1. Ge3Si7 (space group Imm2), +1.5% biaxial strain in the (001) plane: DFT (r2SCAN) electron effective mass 0.26 electron masses
2. ordered Zr0.5Ti0.5Si (space group Pmm2): DFT (r2SCAN) density of states within about 0.2 eV of the Fermi level 0.466 states/eV per atom, mean Fermi velocity 4.585 10⁵ m/s
3. ZrNCl, two-dimensional (2D) nanosheet, ε_biax = +2.4% in plane: CHGNet 0.3.0 (machine-learned potential) energy relative to the unstrained cell 6.833 meV/atom, mean in-plane stress, positive in tension 1.826 N/m
4. Au2SnSe3 (space group Imm2): PET-MAD-S 1.6 (machine-learned potential) (remark: without LO-TO splitting) highest zone-center phonon 229 cm⁻¹
5. RbNbF3 (space group Pm-3m), +2.4% uniaxial strain along [110], other dimensions held: DFT-PBE mean distance to the nearest neighbour 2.369 Å, shortest distance from Rb to its first shell of neighbours 3.080 Å, longest distance from Rb to its first shell of neighbours 3.154 Å
6. stannite CuZn2GaS4: DFT-PBEsol formation energy -0.72 eV per atom
7. In3AlP3Sb (space group Amm2), in the Ga3AlP3Sb lattice: DFT-PBE bulk modulus 112 GPa
8. C15 HfZn2 (space group Fd-3m): PET-OMat-S (machine-learned potential) lowest optical phonon at the zone centre (negative if imaginary) 100.4 cm⁻¹
9. Ti4Co5Pt (space group P4/mmm), biaxial ε∥ = +2%, (001) plane: SevenNet-l3i5 (machine-learned potential) volume 13.5 Å³ per atom
10. Cd5S3Se2 (space group R3m): Stillinger-Weber (force field) volume 25.9 Å³ per atom
11. HfTi2TaO8 (space group Pmmm): DFT-PBE (remark: doubtful) density of states within about 0.4 eV of the Fermi level 0.313 states/eV per atom, spin polarisation near the Fermi level 37.03 %
12. NbW2ReSe8 (space group P3m1): PBE+D3(BJ) density of states within about 0.4 eV of the Fermi level 0.383 states/eV per atom, spin polarisation near the Fermi level 11.63 %, largest spin moment on one atom 0.461 μB